Relaxed structures from a DFT study of Al(CH3)2Cl adsorbed on Al/Co-terminated CoAl(110) precovered with 3.3 PF3 per nm²

They can include metastable forms and reference structures, such as a clean host or a free molecule. Learned potentials proposed many of the starting structures, and made any amorphous part.

A slab (Al33C2ClCo32F9H6P3), relaxed in rev-vdW-DF2 with the first 32 atoms held:
86
Lattice="9.8332 0 0 -3.2777 9.2708 0 0 0 25" pbc="T T F"
Al 0 0 6
Co 2.458 0 6
Al 4.917 0 6
Co 7.375 0 6
Co -0.819 2.318 6
Al 1.639 2.318 6
Co 4.097 2.318 6
Al 6.555 2.318 6
Al -1.639 4.635 6
Co 0.819 4.635 6
Al 3.278 4.635 6
Co 5.736 4.635 6
Co -2.458 6.953 6
Al 0 6.953 6
Co 2.458 6.953 6
Al 4.917 6.953 6
Co 0.819 1.159 8.007
Al 3.278 1.159 8.007
Co 5.736 1.159 8.007
Al 8.194 1.159 8.007
Al 0 3.477 8.007
Co 2.458 3.477 8.007
Al 4.917 3.477 8.007
Co 7.375 3.477 8.007
Co -0.819 5.794 8.007
Al 1.639 5.794 8.007
Co 4.097 5.794 8.007
Al 6.555 5.794 8.007
Al -1.639 8.112 8.007
Co 0.819 8.112 8.007
Al 3.278 8.112 8.007
Co 5.736 8.112 8.007
Al 0.014 0.011 10.01
Co 2.469 0 10.034
Al 4.924 0.005 10.001
Co -0.817 2.32 10.027
Co 4.074 2.33 10.002
Al 6.558 2.31 10.002
Al -1.636 4.641 10.042
Co 0.823 4.63 10.028
Al 3.278 4.637 10.01
Co 5.761 4.616 10.002
Al 4.911 6.935 9.968
Co -2.455 6.951 9.998
Al -0.002 6.952 10.036
Co 2.444 6.966 9.996
Co 4.099 9.267 9.954
Al 1.632 2.31 10.072
Co 5.732 1.156 11.903
Co 4.124 5.798 11.9
Co 5.729 8.086 11.879
Al 8.182 1.098 12.005
Al 4.942 3.472 12.012
Co -0.781 5.772 12.005
Al 1.657 5.813 12.035
Al -1.628 8.078 12.045
Al 3.358 8.103 12.04
Co 0.804 1.091 12.117
Al 3.285 1.169 12.054
Co 7.386 3.424 12.1
Al 0.019 3.468 12.068
Co 2.504 3.524 12.135
Al 6.542 5.816 12.083
Co 0.899 8.145 12.093
H 1.051 1.624 13.877
P 7.279 3.286 14.139
Cl -1.633 6.532 14.115
P 1.171 8.194 14.126
Al 6.126 8.397 14.145
P 2.722 3.754 14.161
C 0.563 0.839 14.526
F 2.512 8.804 14.739
F 7.006 1.883 14.845
F 3.483 4.998 14.789
F 3.489 2.64 15.004
F 8.526 3.659 15.048
F 6.201 4.1 14.977
F 1.24 6.847 14.967
H -0.166 1.428 15.106
F 1.453 3.844 15.105
F 0.195 8.968 15.112
H 1.386 0.538 15.191
H 5.058 6.633 15.726
C 5.434 7.659 15.823
H 4.614 8.289 16.204
H 6.234 7.665 16.581

A slab (Al33C2ClCo32F9H6P3), relaxed in rev-vdW-DF2 with the first 32 atoms held:
86
Lattice="9.8332 0 0 -3.2777 9.2708 0 0 0 25" pbc="T T F"
Al 0 0 6
Co 2.458 0 6
Al 4.917 0 6
Co 7.375 0 6
Co -0.819 2.318 6
Al 1.639 2.318 6
Co 4.097 2.318 6
Al 6.555 2.318 6
Al -1.639 4.635 6
Co 0.819 4.635 6
Al 3.278 4.635 6
Co 5.736 4.635 6
Co -2.458 6.953 6
Al 0 6.953 6
Co 2.458 6.953 6
Al 4.917 6.953 6
Co 0.819 1.159 8.007
Al 3.278 1.159 8.007
Co 5.736 1.159 8.007
Al 8.194 1.159 8.007
Al 0 3.477 8.007
Co 2.458 3.477 8.007
Al 4.917 3.477 8.007
Co 7.375 3.477 8.007
Co -0.819 5.794 8.007
Al 1.639 5.794 8.007
Co 4.097 5.794 8.007
Al 6.555 5.794 8.007
Al -1.639 8.112 8.007
Co 0.819 8.112 8.007
Al 3.278 8.112 8.007
Co 5.736 8.112 8.007
Co 2.456 0.001 10.025
Al 4.915 0.006 10.015
Co 4.078 2.334 10
Al 6.557 2.312 10.012
Co 9.009 2.317 10.024
Al -1.631 4.634 10.021
Co 0.843 4.625 10.002
Al 3.283 4.646 10.016
Co 5.763 4.622 10.004
Al 4.915 6.944 9.988
Co 7.376 6.946 9.981
Al -0.003 6.953 10.02
Co 2.441 6.973 10.005
Co 4.093 9.266 9.973
Al 6.555 9.266 10.028
Al 1.633 2.316 10.056
Co 5.731 1.161 11.921
Co -0.806 5.781 11.933
Co 4.121 5.818 11.914
Co 5.714 8.055 11.942
Al 8.182 1.102 12.041
Al 3.265 1.186 12.043
Al 0.017 3.478 12.05
Al 4.932 3.485 12.019
Al 1.642 5.825 12.039
Co 0.805 1.109 12.057
Co 7.391 3.449 12.107
Co 2.492 3.531 12.12
Al 6.56 5.806 12.094
Al -1.658 8.069 12.057
Al 3.321 8.108 12.089
Co 0.826 8.15 12.105
P 7.274 3.328 14.143
P 0.934 8.315 14.139
P 2.635 3.719 14.161
Cl 0.345 0.993 14.313
Al 6.002 8.026 14.43
H -1.518 6.53 14.558
F 3.419 4.934 14.819
F 2.074 9.196 14.797
F 7.159 1.923 14.867
F 6.053 3.994 14.919
F 3.327 2.575 15.016
F 1.335 3.866 15.05
F 1.141 7.026 15.04
F -0.24 8.956 14.982
F 8.421 3.903 15.063
C -2.344 6.926 15.172
H 6.979 6.063 15.628
H 3.878 7.327 15.758
C 4.644 8.112 15.854
H -1.897 7.505 15.996
H 4.136 9.075 15.972
H 5.202 7.908 16.784

A slab (Al33C2ClCo32F9H6P3), relaxed in rev-vdW-DF2 with the first 32 atoms held:
86
Lattice="9.8332 0 0 -3.2777 9.2708 0 0 0 25" pbc="T T F"
Al 0 0 6
Co 2.458 0 6
Al 4.917 0 6
Co 7.375 0 6
Co -0.819 2.318 6
Al 1.639 2.318 6
Co 4.097 2.318 6
Al 6.555 2.318 6
Al -1.639 4.635 6
Co 0.819 4.635 6
Al 3.278 4.635 6
Co 5.736 4.635 6
Co -2.458 6.953 6
Al 0 6.953 6
Co 2.458 6.953 6
Al 4.917 6.953 6
Co 0.819 1.159 8.007
Al 3.278 1.159 8.007
Co 5.736 1.159 8.007
Al 8.194 1.159 8.007
Al 0 3.477 8.007
Co 2.458 3.477 8.007
Al 4.917 3.477 8.007
Co 7.375 3.477 8.007
Co -0.819 5.794 8.007
Al 1.639 5.794 8.007
Co 4.097 5.794 8.007
Al 6.555 5.794 8.007
Al -1.639 8.112 8.007
Co 0.819 8.112 8.007
Al 3.278 8.112 8.007
Co 5.736 8.112 8.007
Co 2.452 -0.001 10.03
Co -0.818 2.32 10.029
Co 4.083 2.331 9.993
Al 6.562 2.309 10.01
Al -1.635 4.636 10.005
Co 0.833 4.628 9.985
Al 3.279 4.626 10.008
Co 5.759 4.618 9.997
Al -0.011 6.954 10.002
Co 2.44 6.96 9.999
Al 4.919 6.952 9.994
Co 7.355 6.97 9.995
Al 1.641 9.268 10.013
Co 4.117 9.254 9.997
Al 0.005 0.012 10.059
Al 1.643 2.323 10.067
Co 5.762 1.149 11.922
Co -0.809 5.79 11.91
Co 4.133 5.789 11.884
Al 3.343 1.14 11.983
Al 8.189 1.13 12.038
Al 0.011 3.503 12.012
Al 4.949 3.456 12.024
Al 1.645 5.77 11.995
Al 6.591 5.774 12.007
Al -1.664 8.095 12.045
Al 3.253 8.118 12.018
Co 0.857 1.174 12.128
Co 7.399 3.459 12.111
Co 5.7 8.05 12.119
Co 0.803 8.055 12.117
Co 2.536 3.528 12.155
C 2.362 4.527 14.04
H 2.015 5.579 14.05
P 7.29 3.533 14.146
P 5.483 7.777 14.136
P 0.617 7.958 14.139
Al 2.481 2.369 14.219
Cl 0.435 1.569 14.515
H 3.332 4.626 14.549
F 4.561 6.602 14.715
H 1.616 4.168 14.8
F 6.087 4.305 14.867
F 0.253 6.606 14.907
F -0.48 8.817 14.922
F 7.156 2.215 15.017
F -1.393 4.206 15.011
F 6.742 7.456 15.051
F 1.842 8.343 15.08
F 4.854 8.893 15.069
H 4.55 1.635 15.587
C 3.61 2.16 15.809
H 3.871 3.139 16.238
H 3.077 1.578 16.575

A slab (Al33C2ClCo32F9H6P3), relaxed in rev-vdW-DF2 with the first 32 atoms held:
86
Lattice="9.8332 0 0 -3.2777 9.2708 0 0 0 25" pbc="T T F"
Al 0 0 6
Co 2.458 0 6
Al 4.917 0 6
Co 7.375 0 6
Co -0.819 2.318 6
Al 1.639 2.318 6
Co 4.097 2.318 6
Al 6.555 2.318 6
Al -1.639 4.635 6
Co 0.819 4.635 6
Al 3.278 4.635 6
Co 5.736 4.635 6
Co -2.458 6.953 6
Al 0 6.953 6
Co 2.458 6.953 6
Al 4.917 6.953 6
Co 0.819 1.159 8.007
Al 3.278 1.159 8.007
Co 5.736 1.159 8.007
Al 8.194 1.159 8.007
Al 0 3.477 8.007
Co 2.458 3.477 8.007
Al 4.917 3.477 8.007
Co 7.375 3.477 8.007
Co -0.819 5.794 8.007
Al 1.639 5.794 8.007
Co 4.097 5.794 8.007
Al 6.555 5.794 8.007
Al -1.639 8.112 8.007
Co 0.819 8.112 8.007
Al 3.278 8.112 8.007
Co 5.736 8.112 8.007
Co 2.446 0.006 9.985
Co 7.361 0.015 10.001
Co -0.81 2.308 9.994
Co 4.093 2.327 10.036
Al 6.548 2.332 10.001
Co 0.824 4.631 10.027
Co 5.707 4.65 10.003
Al 8.193 4.633 10.003
Co -2.435 6.937 9.997
Al 0.013 6.949 10.005
Co 2.486 6.935 10
Al 4.918 6.952 9.999
Al -3.275 9.269 9.989
Al 1.644 9.267 10.012
Al 1.643 2.318 10.064
Al 3.268 4.622 10.076
Co 7.375 3.478 11.909
Co 0.842 8.079 11.921
Co 5.761 8.093 11.885
Co 0.836 1.061 12.038
Al 3.338 1.088 11.973
Al 8.186 1.171 11.998
Al -0.024 3.473 11.994
Al 1.673 5.794 12.023
Al 6.59 5.771 12.01
Al -1.596 8.082 12.016
Al 3.259 8.14 12.023
Co 5.783 1.209 12.12
Al 4.901 3.512 12.055
Co -0.789 5.785 12.112
Co 4.149 5.862 12.141
Co 2.416 3.388 12.272
Cl -0.312 0.957 14.11
P 5.919 1.484 14.135
Al 1.937 1.737 14.118
P -0.872 5.897 14.142
P 4.38 6.208 14.144
H 1.765 4.79 14.345
C 2.052 3.747 14.464
F 5.21 7.446 14.705
F 7.047 2.377 14.813
F -2.04 6.68 14.892
F 4.742 2.188 14.957
F -0.971 4.578 15.03
F 0.308 6.566 14.979
F 6.081 0.235 15.104
H 1.214 3.403 15.125
H 2.964 3.739 15.078
F 5.074 5.112 15.071
F 3.126 6.459 15.092
H 3.314 0.012 15.472
C 2.473 0.685 15.691
H 1.633 0.063 16.032
H 2.782 1.338 16.52

A slab (Al33C2ClCo32F9H6P3), relaxed in rev-vdW-DF2 with the first 32 atoms held:
86
Lattice="9.8332 0 0 -3.2777 9.2708 0 0 0 25" pbc="T T F"
Al 0 0 6
Co 2.458 0 6
Al 4.917 0 6
Co 7.375 0 6
Co -0.819 2.318 6
Al 1.639 2.318 6
Co 4.097 2.318 6
Al 6.555 2.318 6
Al -1.639 4.635 6
Co 0.819 4.635 6
Al 3.278 4.635 6
Co 5.736 4.635 6
Co -2.458 6.953 6
Al 0 6.953 6
Co 2.458 6.953 6
Al 4.917 6.953 6
Co 0.819 1.159 8.007
Al 3.278 1.159 8.007
Co 5.736 1.159 8.007
Al 8.194 1.159 8.007
Al 0 3.477 8.007
Co 2.458 3.477 8.007
Al 4.917 3.477 8.007
Co 7.375 3.477 8.007
Co -0.819 5.794 8.007
Al 1.639 5.794 8.007
Co 4.097 5.794 8.007
Al 6.555 5.794 8.007
Al -1.639 8.112 8.007
Co 0.819 8.112 8.007
Al 3.278 8.112 8.007
Co 5.736 8.112 8.007
Co 2.442 0.011 10.01
Co 7.354 0.012 10.006
Co -0.803 2.306 10.01
Al 1.642 2.321 10.02
Co 4.117 2.305 10.005
Al 6.556 2.321 10.023
Co 0.801 4.65 10.005
Al 3.28 4.639 10.002
Co 5.739 4.633 9.985
Al 8.192 4.636 10.024
Co -2.441 6.938 10.006
Al 0.003 6.955 10.025
Co 2.455 6.955 9.986
Al 4.915 6.951 10.004
Al 1.64 9.268 10.025
Al 6.553 9.267 10.024
Co 2.475 3.499 11.914
Co 7.377 3.48 11.934
Co 4.096 5.794 11.94
Co 0.823 8.116 11.936
Co 5.723 8.093 11.919
Al 3.276 1.171 12.046
Al 0.014 3.478 12.047
Al 8.191 1.144 12.051
Co 0.824 1.164 12.126
Co 5.74 1.162 12.116
Al 4.909 3.501 12.088
Co -0.822 5.794 12.114
Al 1.662 5.795 12.094
Al 6.523 5.798 12.098
Al -1.65 8.102 12.053
Al 3.291 8.083 12.1
P 0.805 1.123 14.168
P 5.705 1.137 14.159
P -0.854 5.732 14.162
H 3.388 4.462 14.761
F 4.308 1.144 14.929
F -0.586 4.355 14.906
F 9.271 1.177 14.973
F 1.542 2.26 15.015
F 6.371 2.304 15.003
F 7.667 6.115 14.969
F 0.153 6.611 15.008
F -1.846 9.17 14.967
F 3.066 9.205 14.976
H 4.86 4.631 15.743
C 3.767 4.769 15.753
H 3.552 5.845 15.856
Al 2.89 3.705 17.143
H 3.023 1.198 17.607
H 4.638 1.918 17.764
Cl 1.035 4.46 17.864
C 3.571 2.081 17.975
H 3.434 2.107 19.066

A slab (Al32Co32F9P3), relaxed in rev-vdW-DF2 with the first 32 atoms held:
76
Lattice="9.8332 0 0 -3.2777 9.2708 0 0 0 25" pbc="T T F"
Al 0 0 6
Co 2.458 0 6
Al 4.917 0 6
Co 7.375 0 6
Co -0.819 2.318 6
Al 1.639 2.318 6
Co 4.097 2.318 6
Al 6.555 2.318 6
Al -1.639 4.635 6
Co 0.819 4.635 6
Al 3.278 4.635 6
Co 5.736 4.635 6
Co -2.458 6.953 6
Al 0 6.953 6
Co 2.458 6.953 6
Al 4.917 6.953 6
Co 0.819 1.159 8.007
Al 3.278 1.159 8.007
Co 5.736 1.159 8.007
Al 8.194 1.159 8.007
Al 0 3.477 8.007
Co 2.458 3.477 8.007
Al 4.917 3.477 8.007
Co 7.375 3.477 8.007
Co -0.819 5.794 8.007
Al 1.639 5.794 8.007
Co 4.097 5.794 8.007
Al 6.555 5.794 8.007
Al -1.639 8.112 8.007
Co 0.819 8.112 8.007
Al 3.278 8.112 8.007
Co 5.736 8.112 8.007
Al 4.921 0.001 10.025
Co 7.371 0.002 9.986
Al 1.637 2.314 10.022
Co 4.081 2.328 10.008
Al 6.556 2.316 10.025
Co 8.993 2.329 10.006
Al -1.639 4.639 10.024
Co 0.835 4.623 10.008
Al 3.281 4.64 10.02
Co 5.756 4.624 10.007
Co -2.455 6.95 9.985
Al -0.002 6.953 10.024
Co 2.441 6.968 10.006
Al 4.919 6.957 10.002
Co -0.802 9.255 10.006
Al 6.553 9.268 10.003
Co 0.805 1.139 11.916
Co 5.739 1.163 11.935
Co -0.816 5.798 11.935
Co 4.115 5.82 11.914
Co 5.736 8.112 11.938
Al 3.266 1.151 12.049
Al -0.003 3.462 12.049
Al 4.913 3.49 12.048
Al 1.654 5.795 12.047
Al 8.207 1.128 12.1
Co 2.461 3.479 12.117
Co 7.378 3.48 12.116
Al 6.545 5.823 12.099
Al -1.673 8.113 12.099
Co 0.82 8.114 12.116
Al 3.307 8.111 12.101
P 2.436 3.439 14.164
P 7.355 3.461 14.162
P 0.8 8.076 14.162
F 3.005 2.177 14.947
F 5.972 3.414 14.947
F 1.171 6.739 14.941
F 8.052 2.287 14.972
F 1.056 3.526 14.95
F 3.196 4.536 15.012
F 7.987 4.657 14.99
F -0.534 8.379 14.969
F 1.745 9.035 15
